DFT results

formula	system	theory	remark	harmonic normal-mode frequency [cm-1]
alpha-cristobalite SiO2 (101) surface carrying 4.9 × 10¹⁴ single silanols/cm²	band of the rock of CH2 bonded to two C (the 4th highest in wavenumber of 5 such; one mode per cell) at the reacting site after the step O-H* + Ir(EtCp)(cod) → O-Ir(cod)* + EtCpH (cod = 1,5-cyclooctadiene), 1.6 nm² surface cell	rev-vdW-DF2	such values missed their lab check in r2SCAN+rVV10; the product may have lower forms	677